Calculated properties

| Crystal | Symmetry | System | Theory | Remark | Result |
|---|---|---|---|---|---|
| amorphous indium zinc oxide with an atomic In:Zn ratio of 5:1 | - | hydroxyl's O at interstitial H (charge -1; with two electrons trapped on metals) | r²SCAN ΔSCF | a learned potential made the glass; most sites may ionize in a larger cell; some sites aren't minima in HSE06; most sites include a lasting rearrangement of the glass; most sites are probably less stable than at charge +1 | dispersion (1 s.d.) of oxygen 1s core-level shifts among 29 sites 0.44 eV |
| a Si dangling bond (backed by three Si) with added Cl near the interface of HfSiO4 on Si(001) | - | 0.6 Å into the Si from interface 2, the lower (001) face of Si against HfSiO4 | HSE06 hybrid DFT | one site in one model | net spin polarization N↑ − N↓ in charge state 0 0.00 μ_B; shortest bond length of the Cl atom, to Si, charge state 0 2.071 Å; net atomic charge on the Cl atom from IAO population analysis, charge state 0 -0.28 e |
| amorphous indium gallium oxide with an atomic In:Ga ratio of 2:1 | - | O atom (bonded to 3 In and 1 Ga; 3.95 Å from the defect) at an O vacancy holding two H (charge 0; as two H on metals; the missing O was bonded to 4 In; nearest metals In at 2.2 Å, In at 2.2 Å, In at 2.3 Å, In at 2.4 Å and Ga at 3.7 Å) | r2SCAN meta-GGA | not checked against measurements; a learned potential made the glass; with the core hole its sign may differ | ΔE_B(O 1s, initial state) with respect to the pristine-film O average 0.17 eV; defect-induced initial-state shift in the O 1s binding energy of the same atom 0.00 eV |
| LiF | Fm-3m | in shear on (110) along [1-10], other stresses relaxed | HSE06 on r²SCAN geometries | the same calculation in r2SCAN missed its lab check; in r2SCAN an instability sets in before the peak | ideal shear strength τ_max (estimated at the strain where the r2SCAN stress peaks) 5.48 GPa |
| Pd2Si | P-62m | Re in solid solution, rich limits set by the pure elements or spontaneous vacancies, ignoring other compounds | PBEsol on r²SCAN geometries | the same calculation in r2SCAN missed its lab check | Pd-rich equilibrium activation enthalpy of diffusion via V_Pd, with its most stable site as the zero of energy 3.06 eV; equilibrium activation energy Q for diffusion via Pd vacancies in the Si-rich limit, measured from its lowest-energy site 1.90 eV |
| wurtzite GaN | - | Mn_Ga, charge +1, spin 3/2, about Cs symmetry, nucleus: Ga with 4 N at 1.93 to 2.00 Å, 3.21 Å from the atom with the most spin, mean of 2 alike | r²SCAN on HSE06 geometries | the isotropic part lacks core polarization; in a test radical the isotropic part was over 25% off the all-electron value | isotropic hyperfine parameter a(⁶⁹Ga) 30.0 MHz; Ga-69 dipolar hyperfine constant A_dip (A∥ = A_iso + 2A_dip) 1.76 MHz |
| amorphous SiOCN with 11% H (modelled as Si40O40N18C10H14) | - | reaction Si-C + CH3OH → Si-OCH3 + H-C of one molecule with one Si-C bond, at one 1.84 Å bond picked as typical, with the attacked Si bonded to 1 O and 3 C, and the leaving C to 2 H and 2 Si at angles of 105°, 109° and 114° to the bond | r²SCAN+rVV10 | the glass is a bond-switching model | ZPE correction to the energy of the unreacted molecule next to the bond (relative to the free gas and bare glass) 0.05 eV; ZPE correction to the TS energy (relative to the gas-phase molecule and the empty glass) -0.03 eV; change in zero-point energy on reaction (from the free molecule and the empty glass) 0.14 eV |
| low-cristobalite SiO2(101) (single-silanol coverage: 4.9 nm⁻²) | - | band of the rock of CH3 bonded to C (mixed with the C-C stretch of CH2 bonded to C and Si; wag of CH2 bonded to C and Si; one mode per cell) at the reacting site after the step O-H* + Si(nPr)Cl3 → O-Si(nPr)Cl2* + HCl, 1.6 nm² cell | DFT (PBEsol) | not checked against measurements; the product may have lower forms | surface-normal component of the infrared intensity per cell 0.0 km/mol |
| e⁻ + GaCl2(hexafluoroacetylacetonate) → GaCl2 + rearranged hexafluoroacetylacetonate⁺ + 2 e⁻ in the gas phase | - | hfac: hexafluoroacetylacetonato | ωB97M-V//ωB97X-D3(BJ) | not checked against measurements | thermodynamic threshold (T = 0 K) 14.35 eV |
| solution-phase reaction H3PO4 + SiH(OH)(GeH3)2 → H2O + P(O)(OH)2(OSiH(GeH3)2) with water as the solvent | - | undissociated molecules at 1 mol/L in pure water, no explicit solvent | ωB97M-V/C-PCM//B3LYP-D4 | checked against only a few measurements | Gibbs free energy of reaction at 25 °C 12.2 kJ/mol |
| reaction Sc(N(CH3)2)3(g) + SiH4(g) → ScSi(s) + CH3NCH2(g) + 2 HCN(g) + 7/2 H2(g) + 2 CH4(g) | - | - | RPBE//rev-vdW-DF2 | this method missed its lab check, putting depositions too far uphill | ΔE_rxn (electronic) 2.18 eV; reaction free energy at 200 °C with each gas at 1 bar -2.60 eV; reaction free energy at 300 °C with each gas at 1 bar -3.45 eV; reaction free energy at 400 °C with each gas at 1 bar -4.31 eV |
| Ge(100)-(2×1) slab with one H per dimer atom, after 1.6 HF molecules per nm² are adsorbed | - | 1.28 nm² cell | r²SCAN+rVV10 | a rebuilt layer, which a real surface needn't reach | Q_Bader (mean) of added H bound to 1 Ge -0.32 e; d_H-Ge (avg.), added H bound to 1 Ge 1.537 Å |
| reactant complex of the gas-phase oxidative addition Ir(EtCp) + Cl2 → Ir(EtCp)Cl2 | - | triplet | r²SCAN-D4//ωB97X-D3(BJ) | not checked against measurements; strong spin-orbit coupling is left out | relative enthalpy at 298 K (vs. separated reactants) -23.7 kJ/mol |
| antipolar Pbca phase of Hf0.25Zr0.75O2 with Ga substituted on 6.25% of the cation sites and 1.56% of the O sites vacant for charge compensation | - | stress-free, one quasi-random Zr23Hf7Ga2O63 cell | r²SCAN+rVV10 | not checked against measurements | relative energy with respect to the ferroelectric Pca2_1 phase 0.8 meV per formula unit |
| N on O's site in amorphous In-Ga-Zn oxide (In:Ga:Zn = 1:1:2) | - | at an O site originally bonded to Zn at 1.98 Å, In at 2.11 Å, Zn at 2.13 Å, In at 2.21 Å | r2SCAN meta-GGA | a learned potential made the glass; not checked against measurements, and a related check on crystals missed; one site in one model | ΔE_rxn of O vacancy filling (½N2 reference, charge +2 → -1, E_F = E_C, negative when favored) 0.25 eV |
| CuInP2S6-type monolayer of CuBiP2S6 in its polar form | - | the polar form is taken with its dipole pointing up, in an applied vertical field D/ε0, positive upward, atoms held fixed | HSE06 on r²SCAN+rVV10 geometries | not checked against measurements | calculated band gap E_g under a -2 V/nm external electric field 2.938 eV; calculated band gap E_g under a 0 V/nm external electric field 2.930 eV; calculated band gap E_g under a 2 V/nm external electric field 2.921 eV |